r2SCAN+U gives Fe3Al5O12 (space group C2/m, no. 12) a separation of the two highest valence bands in the VBM spin channel of 0.00 eV.
r2SCAN+rVV10 gives K6PuBr8 (space group R-3, no. 148) a separation of the two highest valence bands in the VBM spin channel of 0.00 eV.
r2SCAN+U gives Sr2LuFeO6 (space group Fm-3m, no. 225) a separation of the two highest valence bands in the VBM spin channel of 0.00 eV.
r2SCAN gives BaCoN (space group Pnma, no. 62) a separation of the two highest valence bands in the VBM spin channel of 0.00 eV.
r2SCAN predicts that YbO2 (space group C2/m, no. 12) has a separation of the two highest valence bands in the VBM spin channel of 0.02 eV.
r2SCAN+rVV10 gives Na2MnSnSe4 (space group I-4, no. 82) a separation of the two highest valence bands in the VBM spin channel of 0.41 eV.
r2SCAN+U predicts that FeTi3V2(PO4)6 (space group R3) has a separation of the two highest valence bands in the VBM spin channel of 2.57 eV and a depth of the opposite-spin valence-band top below the VBM of 0.36 eV.
r2SCAN+U predicts that Mn4CrF10 (space group R-3m, no. 166) has a separation of the two highest valence bands in the VBM spin channel of 0.20 eV.
r2SCAN+U gives YNiF6 (space group P-1, no. 2) a separation of the two highest valence bands in the VBM spin channel of 0.83 eV and a depth of the opposite-spin valence-band top below the VBM of 0.79 eV.
r2SCAN predicts that Sr2YCu2AlO7 (space group Ima2, no. 46) has a separation of the two highest valence bands in the VBM spin channel of 0.00 eV.
r2SCAN+rVV10 gives CsNaIrCl6 (space group P312) a separation of the two highest valence bands in the VBM spin channel of 0.01 eV.
r2SCAN gives Li2PdF5 (space group Cmcm, no. 63) a separation of the two highest valence bands in the VBM spin channel of 0.00 eV.
r2SCAN gives Ca2Ru2O7 (space group Ima2, no. 46) a separation of the two highest valence bands in the VBM spin channel of 0.00 eV.
r2SCAN+rVV10 predicts that KMnNpTe3 (space group P21/m) has a separation of the two highest valence bands in the VBM spin channel of 0.17 eV.
r2SCAN gives HgRh(SO4)2 (space group P-1, no. 2) a separation of the two highest valence bands in the VBM spin channel of 0.52 eV.
r2SCAN+rVV10 gives CuSbF5 (space group C2/c, no. 15) a separation of the two highest valence bands in the VBM spin channel of 0.31 eV.
r2SCAN+U gives FrCe(SO4)2 (space group P-3, no. 147) a separation of the two highest valence bands in the VBM spin channel of 2.35 eV and a depth of the opposite-spin valence-band top below the VBM of 2.36 eV.
r2SCAN+U gives Fe2(OH)3Cl (space group P2_1/c, no. 14) a separation of the two highest valence bands in the VBM spin channel of 0.00 eV and a depth of the opposite-spin valence-band top below the VBM of 0.01 eV.
r2SCAN+U predicts that SrUTaO6 (space group P-31c, no. 163) has a separation of the two highest valence bands in the VBM spin channel of 0.00 eV and a depth of the opposite-spin valence-band top below the VBM of 1.33 eV.
r2SCAN+U predicts that RbFePaO5 (space group C2/c) has a separation of the two highest valence bands in the VBM spin channel of 0.07 eV.
r2SCAN+rVV10 predicts that C12H8CuN6O7 (space group C2/c, no. 15) has a separation of the two highest valence bands in the VBM spin channel of 0.00 eV and a depth of the opposite-spin valence-band top below the VBM of 0.22 eV.
r2SCAN+U predicts that Rb2CuCoF6 (space group Cmmm, no. 65) has a separation of the two highest valence bands in the VBM spin channel of 0.01 eV.
r2SCAN+U+rVV10 gives MnGe2Cl6 (space group C2/m) a separation of the two highest valence bands in the VBM spin channel of 0.04 eV.
r2SCAN predicts that GdAg2O4 (space group C2/c, no. 15) has a separation of the two highest valence bands in the VBM spin channel of 0.00 eV.
r2SCAN+U predicts that CrZrO4 (space group P2/c, no. 13) has a separation of the two highest valence bands in the VBM spin channel of 0.30 eV.
r2SCAN+rVV10 predicts that Tl2PuS3 (space group P2_1/m, no. 11) has a separation of the two highest valence bands in the VBM spin channel of 0.01 eV.
r2SCAN+U predicts that CsV2O5 (space group P2_1/c, no. 14) has a separation of the two highest valence bands in the VBM spin channel of 0.02 eV.
r2SCAN+U+rVV10 gives HfTiCl6 (space group P-31c, no. 163) a separation of the two highest valence bands in the VBM spin channel of 0.00 eV.
r2SCAN+rVV10 gives CsPtS2 (space group Cmcm, no. 63) a separation of the two highest valence bands in the VBM spin channel of 0.01 eV.
r2SCAN predicts that RbCuMnS2 (space group I-4m2, no. 119) has a separation of the two highest valence bands in the VBM spin channel of 0.06 eV.
r2SCAN predicts that Sr2OsO5 (space group Pnma, no. 62) has a separation of the two highest valence bands in the VBM spin channel of 0.00 eV.
r2SCAN+U predicts that Co2Ge3O8 (space group C2/m, no. 12) has a separation of the two highest valence bands in the VBM spin channel of 0.00 eV.